{"compound": "methylated amorphous SiO₂ with 2.8 × 10¹⁴ Si-CH₃/cm² and 1.4 × 10¹⁴ OH/cm² (SiOCH model)", "system": "reaction O-H* + AlHMe2 → O-AlHMe* + CH4 (AlHMe2 = hydridodimethylaluminium) at a full inhibitor layer of (dimethylamino)trimethylsilane (bound by SiMe3(NMe2) + H* → SiC3H9* + C2H7N; 0.7 per nm²), 1.45 nm² periodic slab model", "method": "optB88-vdW//r2SCAN+rVV10", "remark": "not checked against measurements; one patch of a glass that a learned potential made; the slab may have a lower form", "transition-state energy (relative to the separated reactants) [eV]": 0.57, "activation barrier (from the adsorbed state) [eV]": 1.49, "shift of the transition-state energy by the inhibitor (inhibited less uninhibited surface, each at its best site) [eV]": 1.19, "reaction energy (from the separated reactants to the adsorbed products) [eV]": -1.63, "reaction energy (from the separated reactants to the separated products) [eV]": -1.23}
{"compound": "clean (100) surface of TiN", "system": "reaction Mo(cht)(CO)3 → C10H7MoO3* + H* (by C-H scission, on the surface's metal atoms; Mo(cht)(CO)3 = tricarbonyl(cycloheptatriene)molybdenum) at a full inhibitor layer of trimethoxy(propyl)silane (bound by Si(nPr)(OMe)3 → SiC5H13O2* + CH3O*; 1.7 per nm²), cell footprint 1.78 nm², gas pressure set to 10 Pa", "method": "transition-state theory on optB88-vdW//r2SCAN+rVV10", "remark": "not checked against measurements; an unconfirmed saddle; assumes that the H is carried off; with estimated vibrations", "log10 of the net rate per site in s⁻¹, ignoring competing reactions (150 °C)": -13.5, "log10 of the net rate per site in s⁻¹, ignoring competing reactions (250 °C)": -11.6, "log10 of the net rate per site in s⁻¹, ignoring competing reactions (350 °C)": -10.2}
{"compound": "chlorinated monoclinic HfO2(-111), with 2.3 terminal Cl and 6.9 bridging Cl per nm²", "system": "reaction Cl* + Hf(MeCp)2Me(OMe) → OMe* + Hf(MeCp)2MeCl (Hf(MeCp)2Me(OMe) = methoxo(methyl)bis(methylcyclopentadienyl)hafnium), 1.31 nm² cell", "method": "rev-vdW-DF2//r2SCAN+rVV10", "remark": "r2SCAN+rVV10 missed its lab check on barriers; includes the strain of a crowded layer", "activation barrier (from the adsorbed state) [eV]": 1.83, "transition-state energy (relative to the separated reactants) [eV]": 1.16}
{"compound": "W(110) (clean surface)", "system": "reaction [C6H5N]H* + SiH3(NiPr2) → [C6H5N]SiH3* + HNiPr2 (SiH3(NiPr2) = (diisopropylamino)silane) at a full inhibitor layer of aniline (bound by aniline → C6H6N* + ½ H2; 2.7 per nm²), 1.48 nm² periodic slab model", "method": "optB88-vdW//r2SCAN+rVV10", "remark": "not checked against measurements; other bonds change too", "reaction energy (from the separated reactants to the adsorbed products) [eV]": -1.75, "reaction energy (from the separated reactants to the separated products) [eV]": -1.19}